At the r2SCAN+rVV10 level, tetrakis(dimethylamido)hafnium adsorbed on a full inhibitor layer of phenylphosphonic acid (bound by PhPO3H2 → PC6H6O3* + ½ H2; 2.0 per nm²), less one molecule per cell, on pristine W(110) (1.48 nm² surface unit cell) shows a shortest adsorbate–surface Hf–W distance (Hf of the adsorbate, W of the surface) of 3.29 Å, a shortest adsorbate–surface N–W distance (N of the adsorbate, W of the surface) of 2.25 Å, a z(Hf, precursor) − z(top heavy atom, undisturbed layer) of -1.2 Å and a sum of the Bader net atomic charges over the adsorbed molecule of -0.13 e.